Computed values

ordered TiGe$_{0.25}$Si$_{1.75}$ (C2), neutral Ge-on-Si antisite defect (site 4 of 5), 24-atom cell by r²SCAN => average DOS within approximately ±0.4 eV of the Fermi level 0.344 states/eV per atom
CGe$_{7}$ (P3m1), P dopant on a Ge site (site 5 of 7), 1 in 28 by GFN1-xTB (tight binding) (remark: doubtful: the cells may differ in a second way, such as a distortion that only some of them made, so their differences needn't come from the stated change) => average DOS within approximately ±0.4 eV of the Fermi level 0.208 states/eV per atom
TaNbN2 (Pmm2), C substituting for N (next to 4 Nb and 2 Ta), 12.5% C by PBE (remark: doubtful) => average DOS within approximately ±0.4 eV of the Fermi level 0.230 states/eV per atom
TaWCo6 (P-6m2), Ni substituting for Co (site 2 of 2), under +0.75% of biaxial strain in the (0001) plane, 5.56% Ni by PBE => average DOS within approximately ±0.4 eV of the Fermi level 0.875 states/eV per atom
PbGeSi4 (P3m1) by PBE => average DOS within approximately ±0.4 eV of the Fermi level 0.137 states/eV per atom
ordered Hf$_{0.8}$Ti$_{0.2}$S$_{0.4}$Se$_{1.6}$ (P3m1), neutral Ti-on-Hf antisite defect (site 1 of 4), 45-atom cell by PBE+D3(BJ) (remark: doubtful) => average DOS within approximately ±0.4 eV of the Fermi level 0.175 states/eV per atom
LiO$_{4}$Ti$_{2}$ spinel by r²SCAN => average DOS within approximately ±0.4 eV of the Fermi level 0.345 states/eV per atom
Co$_{3}$PdSi$_{4}$ (R3) by LDA (remark: doubtful) => average DOS within approximately ±0.4 eV of the Fermi level 0.354 states/eV per atom